{"compound": "Cd4MgO8Zn3", "space_group": "P3m1, #156", "method": "r²SCAN", "lattice constant a [Å]": 3.394, "lattice constant c [Å]": 22.37}
{"compound": "BeZn3S2Se2", "space_group": "Cmm2", "system": "neutral S vacancy, 32-atom cell", "method": "GGA-PBEsol", "theoretical widest gap near the Fermi level [eV]": 2.085, "theoretical gap between filled and empty levels [eV]": 2.085}
{"compound": "CrRh5V2", "space_group": "Amm2, #38", "method": "PBEsol+DMFT", "remark": "not the ground state", "largest lasting moment of a d shell in the paramagnet [μB]": 2.314, "largest instantaneous moment of a d shell [μB]": 2.942}
{"compound": "Pd3V", "space_group": "Pm-3m, #221", "system": "Pb_V defect, 1-in-8 replacement", "method": "GGA-PBEsol", "remark": "not the ground state", "substitution energy [eV]": 0.0}
{"compound": "SnTa3", "space_group": "P4/mmm, #123", "system": "Pb_Sn defect, 1-in-8 replacement", "method": "GGA-PBEsol", "substitution energy [eV]": 1.2}
{"compound": "BeTe2Zn", "space_group": "P3m1, #156", "system": "neutral Te_Zn defect, pure-element reservoirs, 36-atom supercell", "method": "PET-MAD-S 1.6 (machine-learned potential)", "formation energy [eV]": 3.6}
{"compound": "CoBr2", "space_group": "P-3m1", "system": "sheet, 1 layer", "method": "HSE12", "ionization energy [eV]": 7.8}
{"compound": "CdCo2F6", "space_group": "P-31m, #162", "system": "(10-10)-oriented surface, 13.4 Å thick film", "method": "HSE", "electron affinity [eV]": 3.3}
{"compound": "As4CaPd6", "space_group": "P-6m2, #187", "system": "neutral Vac_Pd defect (11-fold site), supercell size: 33 atoms", "method": "HSE", "density of states within about 0.4 eV of the Fermi level [states/eV per atom]": 0.390}
{"compound": "Ga2InRhSc4", "space_group": "R-3m, #166", "system": "(11-20)-oriented surface, 11.8 Å thick film", "method": "HSE", "density of states within about 0.2 eV of the Fermi level [states/eV per atom]": 0.379}
{"compound": "gittinsite (CaO7Si2Zr)", "system": "Ge_Si defect, 1-in-6 replacement", "method": "HSE", "lattice constant a [Å]": 6.880, "lattice constant b [Å]": 8.726, "lattice constant c [Å]": 4.713, "mean distance from the doped site to its 4 nearest neighbours [Å]": 1.741, "change in volume per atom [%]": 1.369}
{"compound": "CaGa6Pt4", "space_group": "P-6m2, #187", "system": "Ag_Pt defect (10-fold site), 1-in-12 replacement", "method": "MACE-MPA-0 (machine-learned potential)", "substitution energy [eV]": 1.6}
{"compound": "Ga2YZn", "space_group": "P4/mmm, #123", "system": "La_Y defect, 1-in-8 replacement", "method": "HSE", "substitution energy [eV]": 0.5}
{"compound": "ZrCuGa", "space_group": "F-43m", "system": "neutral Zr vacancy, 48-atom cell", "method": "r²SCAN+SOC", "density of states within about 0.4 eV of the Fermi level [states/eV per atom]": 0.459}
{"compound": "Cu3AgTiTe4", "space_group": "I222", "method": "PET-OMat-S (machine-learned potential)", "bulk modulus [GPa]": 46}
{"compound": "FeIr2Ti3", "space_group": "P4/mmm, #123", "system": "Mg_Ti defect (13-fold site), doped with 16.7% magnesium", "method": "v2-sregTM", "density of states within about 0.4 eV of the Fermi level [states/eV per atom]": 0.649}